Calculated properties

According to transition-state theory on r2SCAN+rVV10, the reaction Si-N + CH3OH → Si-OCH3 + H-N of one molecule with one Si-N bond in a-SiN:H with 20 at.% H (Si44N62H26 model) (one typical site with d(Si–N) = 1.76 Å, CN(attacked Si) = 4 N, CN(leaving N) = 1 H + 2 Si, angles at N = 103° and 121° to this bond) (remark: not checked against measurements; the glass is a bond-switching model; other bonds change too; may be several orders of magnitude too high; includes the molecule's move from another atom, where it may react more easily; the attacked bond doesn't fully break; no tunnelling or back reaction) has a log10 of the first-order rate constant in s⁻¹ at 25 °C for a molecule adjacent to the bond of -16.0.